{"compound": "SiO2(101) (α-cristobalite, single SiOH: 4.9 nm⁻²)", "system": "O atom (in C4H15HfN2O3Si; bonded to H and Hf; one of 2 alike) of the adsorbed product of the step Hf-O-H* + SiH(NMe2)3 → Hf-O-SiH(NMe2)2* + HNMe2 (earlier: HfCl4 binds at O-H and loses Cl as HCl, then H2O replaces the grafted group's Cl with OH, releasing HCl (three times)), surface coverage 0.61 nm⁻²", "method": "r2SCAN+rVV10", "remark": "the product may have lower forms", "bond distance R(O–H) [Å]": 0.96, "bond distance R(O–Hf) [Å]": 1.93, "z − z(top heavy atom of the adsorbate-free surface) [Å]": 2.6}